Calculated properties

crystal & space group & method & computed bandgap [eV] \\
\hline
intermetallic HfCu2 & P6/mmm & HSEsol & 0.00 \\
Mg2Pd6B (magnesium palladium boride) & Fm-3m & DFT (r2SCAN) & 0.00 \\